DFT results

According to HSE06 hybrid DFT, Si₃₁C₃₃ (P4̄3m) has a computed VBM–CBM gap of 2.2 eV.
At the r2SCAN meta-GGA level, Sr₄Sb₆O₁₉ (I4₁/amd) shows a bulk modulus of 135 GPa.
At the G0W0 with spin-orbit coupling level, HgAl2SiAs4 (I-4) shows a computed VBM–CBM gap of 1.5 eV.
At the r2SCAN meta-GGA level, Ag₃F₅ (C2/m) (remark: the magnetic order is undecided) shows a total magnetic moment per atom of 0.1 μB/atom.
At the HSE06 hybrid DFT level, Ba₃Si₂O₇ (R3̄c) shows a computed smallest valence-to-conduction band separation at the same k-point of 3.66 eV.
According to DFT (PBEsol), the (112) surface of MgPd5Te (P4/mmm) has a surface energy per unit area of 1.2 J/m2.
According to r2SCAN meta-GGA, Co2FeAl (Fm-3m) has a formation energy E_f of the most favorable swap defect between two different elements of 0.34 eV.
At the r2SCAN meta-GGA level, Nb4InB6S2 (P-6m2) shows an atomic volume of 13 Å³ per atom.
At the DFT-LDA level, Zr₇W₂Ge₂C₈ (P6₃/mmc) shows an atomic volume of 13 Å³ per atom.
At the r2SCAN meta-GGA level, NaLiTe (Pnma) shows a splitting between the top two valence bands at the VBM of 0.12 eV.
At the r2SCAN meta-GGA level, the (303̄1) facet of HfZr₂ (P6/mmm) shows a surface energy per unit area of 2.1 J/m2.
At the r2SCAN meta-GGA level, the (110) surface of Fe2TeO6 (P42/mnm) (on: anion) shows an E_ads(H) on an anion of -1.85 eV.